First-principles data

Calculations on the indium aluminum arsenide In4AlAs5 (I-4) with N12-SX yield a computed band gap of 0.95 eV.
With r²SCAN, we obtain for a (100)-oriented surface of magnesium scandium germanide MgSc2Ge2 (P4/mbm) (13.9 Å film) a computed band gap of 0.00 eV.